Simulation summary

orthorhombic SiC3 (Imm2, #44) (+1% uniaxial strain along [100]) was studied in HSE06@PBE, where its calculated bandgap energy equals 1.51 eV.